## polar orthorhombic (Pca21) Hf0.5Zr0.5O2 with Ca on 3.12% of the cation sites and compensating vacancies on 1.56% of the O sites, lattice-matched to the polar phase's (001) plane under +2% biaxial strain, own minimum-energy orientation, cation disorder from a single Zr16Hf15CaO63 SQS
HSE06 on r2SCAN+rVV10 geometries results
remark: not checked against measurements
theoretical E_g (counting any defect levels): 5.14 eV

## clean Ru(0001), reaction Hf(NMe2)4 → C8H23HfN4* + H* (by C-H scission; Hf(NMe2)4 = tetrakis(dimethylamido)hafnium) at a full inhibitor layer of CF3COOH (bound by CF3COOH → C2O2F3* + ½ H2; 6.3 per nm²), 1.57 nm² surface unit cell
r2SCAN+rVV10 results
remark: other bonds change too; the inhibitors move aside, over an unknown barrier
Bader charge of the reacting Ru atom at the transition state: 0.09 e
Bader charge of the reacting C atom at the transition state: 0.50 e
Bader charge of the reacting H atom at the transition state: -0.15 e

## N-incorporated SiO2 on the polar surfaces of 4H-SiC, interstitial H (charge +1; 4.5 Å into the 4H-SiC from the interface at the Si face (0001) of 4H-SiC; nearest its centre are H at 0.0 Å, C at 1.1 Å and Si at 1.8 Å) in a stack
PBEsol on HSE06 geometries results
remark: atoms' shifts narrowly missed their lab check; one small model of the interface
defect-induced C 1s BE shift in the initial-state approximation (one atom, 1.1 Å from the defect center): 1.64 eV
defect-induced Si 2p BE shift in the initial-state approximation (one atom, 1.8 Å from the defect center): 1.15 eV
defect-induced initial-state Si 2p binding-energy shift averaged over 2 atoms 2.1 Å from the defect center: 0.59 eV
defect-induced C 1s BE shift in the initial-state approximation (one atom, 2.3 Å from the defect center): 0.48 eV
defect-induced C 1s core-level binding energy shift (initial-state approximation, single atom at 2.4 Å from the defect centre, lower-valued of 2 groups there): 0.47 eV
initial-state C 1s core-level shift (CLS) in binding energy due to the defect for a single atom at 2.4 Å from its centre (higher in value of 2 inequivalent sites there): 0.58 eV

## gas-phase ion-pair formation e⁻ + GeH3(NHtBu) → GeH2(NHtBu)⁺ + H⁻ + e⁻
ωB97M-V//ωB97X-D3(BJ) results
remark: not checked against measurements
thermodynamic threshold energy at 0 K: 8.98 eV

## SiCl3N(CH3)2 on Si-terminated tetragonal WSi2(112)
rev-vdW-DF2 results
remark: this method missed its lab check
adsorption energy (negative values indicate binding): -0.98 eV
formation energy with respect to gaseous CH4, NH3, SiH4, HCl and H2: -2.06 eV

## H interstitial in amorphous Ga-Zn-O (Ga:Zn = 1:2), E_F at CBM, ½H2 as reference state, 156-atom structure no. 6
HSE06 (relaxed in HSE06) results
remark: a learned potential made the glass; the activation energy is too high, to judge by measurements; a lower path may be missing
combined formation (lowest) and long-range migration energy, E_f + E_b, in the +1 charge state: 0.82 eV

## fluorine-terminated m-HfO2(-111) with a F surface density of 18.3 nm⁻², top Hf atom (originally bonded to already come out onto the surface, 6.3 Å from its site, and has 6 F) carrying 1 CF3COO (the surface has 1 F fewer), after surface restructuring, in a cell of 1.31 nm²
r2SCAN+rVV10 results
remark: the surface has many rebuilt forms, and lower ones may exist; the surface is metastable, as it has a lower form
q_Bader(Hf): 2.86 e
total ligand charge from Bader analysis: -0.73 e
outward relaxation of the Hf atom: -0.10 Å
bond length from the Hf atom to its nearest bonded surface atom: 2.10 Å
number of bonds anchoring the hafnium atom to the surface that remain: 3

## the reaction TiCp2* → Ti(Cp)* + (Cp)* on Si-terminated C54-TiSi2(111)
optB88-vdW//rev-vdW-DF2 results
remark: the same calculation in rev-vdW-DF2 missed its lab check; DFT didn't follow the whole path
E_TS − E_IS, with the adsorbed reactant as initial state: 0.84 eV